Calculations on orthorhombic InAl3N4 in No. 31 with the study of doping limits (r2SCAN, against HSE06's band edges) yield a p-type Fermi-level pinning energy above the valence-band maximum of 0.20 eV, an E_CBM − E_pin for n-type doping of -0.53 eV and a larger of the n-type and p-type doping limits of 0.20 eV.
Calculations on a neutral Se vacancy in La6MgAl3AsSe13 in P3 with DFT (r2SCAN) yield a change in net magnetic moment per vacancy of 0.00 μ_B.
With DFT (r2SCAN), we obtain for tetragonal Mn4Ir5Pd3 in No. 99 a largest site-resolved magnetic moment of 3.87 μ_B, a spontaneous magnetization of 0.00 T, an absolute spin polarisation at the Fermi level of 0.00 % and a ferromagnetic stabilization energy relative to the lowest competing magnetic order of -262 meV per magnetic atom.
With DFT (r2SCAN), we obtain for HgCd2SiO5 in P4/nmm a magnetization M of 0.00 Bohr magnetons per atom.
Calculations on tetragonal KBa2BiI2 in No. 123 with r2SCAN+rVV10 yield a compression modulus of 22 GPa.
Calculations on Hf5BSb3 in P63/mcm with DFT (r2SCAN) yield an average volume per atom of 19.4 Å3/atom.
Calculations on orthorhombic Fe4AlB6 in No. 65 with DFT (r2SCAN) yield a largest site-resolved magnetic moment of 2.58 μ_B, a spontaneous magnetization of 1.09 T, an absolute spin polarisation at the Fermi level of 23 % and a ferromagnetic stabilization energy relative to the lowest competing magnetic order of 24 meV per magnetic atom.
Calculations on triclinic Ca2Pb2Mg2WTeO12 in No. 1 with r2SCAN+rVV10 yield a G of 73 GPa and a modulus of elasticity in tension of 187 GPa.
Calculations on triclinic MnHf3Ti7WO24 in No. 1 with hybrid DFT (HSE06) yield a calculated lowest direct bandgap of 2.83 eV.
Calculations on trigonal RaZn3O4 in No. 152 with r2SCAN+rVV10 yield a G of 45 GPa and a modulus of elasticity in tension of 120 GPa.
Calculations on the (103) facet of tetragonal VFePt2 in No. 123 with DFT (r2SCAN) yield a specific surface energy of 2.19 J/m2.
Calculations on rhombohedral GeSi7C8 in No. 160 with DD-r2SCANH with spin-orbit coupling yield a calculated band gap Eg of 2.75 eV.
Calculations on tetragonal Cd2TeSe in No. 115 with HSE06+D3 yield a calculated lowest direct bandgap of 1.42 eV, a calculated fundamental gap including spin–orbit effects of 1.18 eV, a density of 5.87 g/cc and a formation energy with respect to competing phases of 15 meV atom⁻¹.
With DFT (r2SCAN), we obtain for tetragonal cadmium oxyorthosilicate in No. 132 a magnetization M of 0.00 Bohr magnetons per atom.
Calculations on triclinic BiGe7O15F in No. 1 (no spin) with hybrid DFT (HSE06) yield an E_f of -1.65 eV per atom.
Calculations on monoclinic NiCo3Te8 in No. 10 with DFT (r2SCAN) yield a density of 7.69 g/cc, a formation energy with respect to competing phases of 37 meV atom⁻¹, an E_coh of 3.23 eV per atom and a total DOS at the Fermi energy of 0.38 per eV per atom.
Calculations on hexagonal InZr3N2 in No. 194 with DFT (r2SCAN) yield a compression modulus of 169 GPa.
Calculations on triclinic Cs24Sn7P2Te23 in No. 1 with HSEsol yield an average volume per atom of 45.3 Å3/atom.
Calculations on RuIrCu2 in P-3m1 with DFT (r2SCAN) yield an E_f of 0.10 eV per atom.
With DFT (r2SCAN), we obtain for tetragonal ZrTaSi2PS in No. 129 a density of 6.71 g/cc, a formation energy with respect to competing phases of 78 meV atom⁻¹, an E_coh of 5.83 eV per atom and a total DOS at the Fermi energy of 0.19 per eV per atom.
Calculations on stannite copper cadmium tin selenide with r2SCAN+rVV10 yield an E_f of -0.43 eV per atom.
Calculations on the (10-1) facet of triclinic Mg7MoInSn7Sb16 in No. 1 with r2SCAN+rVV10 (remark: perhaps lowered by a distortion) yield a specific surface energy of 0.62 J/m2.
Calculations on Dy5Al3O12 in Ia-3d with hybrid DFT (HSE06) (remark: 4f levels left out) yield a calculated lowest direct bandgap of 5.45 eV.
Calculations on orthorhombic Cd2TeO5 in No. 63 with hybrid DFT (HSE06) yield a calculated band gap Eg of 2.40 eV.